Simulation summary

Calculations on hexagonal ZrTi₂(112̄1) surface (space group P6/mmm, hexagonal) with DFT-r2SCAN yield a WF of 3.4 eV.

With DFT-r2SCAN, we obtain for hexagonal Mn₂Co₃Si(101̄0) surface (space group P6₃/mmc, hexagonal) a WF of 4.6 eV.

Calculations on the (103) surface of CaNi2Ge2 (space group I4/mmm) (no spin) with DFT-r2SCAN yield a WF of 4.0 eV.

Calculations on orthorhombic TaW₃(114) surface (space group Immm, orthorhombic) with DFT-r2SCAN yield a WF of 4.4 eV.

Calculations on orthorhombic Ti₆MnRu₅(100) surface (space group Immm, orthorhombic) (no spin) with DFT-r2SCAN yield a WF of 4.5 eV.

With DFT-r2SCAN, we obtain for cubic TiCo₇(110) surface (space group Fm3̄m, cubic) a WF of 4.4 eV.

With DFT-r2SCAN, we obtain for the (111) surface of MgFePt6 (space group P4/mmm) a WF of 4.8 eV.

With DFT-r2SCAN, we obtain for trigonal Ir₃Zn₂Si(101̄0) surface (space group P3̄m1, trigonal) a WF of 4.9 eV.

Calculations on hexagonal Mn₅Si₃(0001) surface (space group P6₃/mcm, hexagonal) with DFT-r2SCAN yield a WF of 3.5 eV.

Calculations on tetragonal CaCr₄C₄(130) surface (space group I4/m, tetragonal) with DFT-r2SCAN yield a WF of 3.6 eV.

With DFT-r2SCAN, we obtain for orthorhombic Pr₂Ni₃Ge₅(101) surface (space group Ibam, orthorhombic) (no spin) a WF of 3.9 eV.

With DFT-r2SCAN, we obtain for the (11-22) surface of ScPt2B (space group P6222) a WF of 4.5 eV.

With DFT-r2SCAN, we obtain for monoclinic YAu₃Ga₂(201̄) surface (space group C2/m, monoclinic) a WF of 4.4 eV.

Calculations on tetragonal ZrNi₁₅Sn₄(113) surface (space group P4/mmm, tetragonal) (no spin) with DFT-r2SCAN yield a WF of 4.5 eV.

Calculations on orthorhombic Mn₂FeAl(110) surface (space group Imm2, orthorhombic) with DFT-r2SCAN yield a WF of 4.2 eV.

Calculations on orthorhombic Cu₂InSe₂S(100) surface (space group Cmc2₁, orthorhombic) with DFT-r2SCAN yield a WF of 5.7 eV.

Calculations on hexagonal Nb₅N₆(112̄3) surface (space group P6₃/mcm, hexagonal) with DFT-r2SCAN yield a WF of 3.8 eV.

With DFT-r2SCAN, we obtain for hexagonal Y₁₀NiAl₃(101̄2) surface (space group P6₃/mmc, hexagonal) a WF of 3.4 eV.

Calculations on orthorhombic HoCd₄(100) surface (space group Imma, orthorhombic) with DFT-r2SCAN yield a WF of 3.9 eV.

With DFT-r2SCAN, we obtain for tetragonal MgNi₄As₂(201) surface (space group P4₂/mnm, tetragonal) (no spin) a WF of 4.5 eV.

Calculations on orthorhombic Y₃Ni₂Si₂(100) surface (space group Pbcm, orthorhombic) with DFT-r2SCAN yield a WF of 3.2 eV.

With DFT-r2SCAN, we obtain for orthorhombic Fe₃Al₂Si₄(112) surface (space group Cmcm, orthorhombic) (no spin) a WF of 4.5 eV.

With DFT-r2SCAN, we obtain for monoclinic Ti₅Sb(110) surface (space group C2/m, monoclinic) a WF of 3.5 eV.

With DFT-r2SCAN, we obtain for hexagonal LiFe₆Ge₆(0001) surface (space group P6/mmm, hexagonal) a WF of 5.0 eV.